First-principles data

CHCHCHCHCCH adsorbate on W(110) by optB88-vdW//rev-vdW-DF2 (remark: the same calculation in rev-vdW-DF2 missed its lab check) => formation energy with CH4(g) and H2(g) as reference states 3.45 eV
CH3CH(CH3)NCHCHNC(CH3)CH3 adsorbed on the (010) surface of NiSi with mixed Ni/Si termination (lattice parameters b < a < c) by r2SCAN+rVV10//rev-vdW-DF2 (remark: the same calculation in rev-vdW-DF2 missed its lab check) => ΔE_form with CH4, NH3 and H2 gases as the energy reference 5.92 eV
interstitial H close to the interface of HfO2 on the Ga-terminated (001) surface of GaAs, 0.1 Å into the amorphous HfO2 from interface 2, the lower cation-terminated (001) face of GaAs against HfO2, bonded to 1 O at charge +1, bonded to 1 Ga + 1 Hf at charge -1, Fermi level at the VBM of GaAs, against H2 molecules by HISS (remark: one site in one model; not checked against measurements) => ΔEf, charge state +1 -0.45 eV, ΔEf, charge state -1 2.03 eV
Ni(CH3N(CH3)CH2CHN(CH3)CH3)Cl2/Ni(111) by r2SCAN+rVV10//rev-vdW-DF2 (remark: the same calculation in rev-vdW-DF2 missed its lab check; some starts fell apart, so it may be short-lived) => E_form (ref. Ni(s), CH4(g), NH3(g), HCl(g), H2(g)) 2.58 eV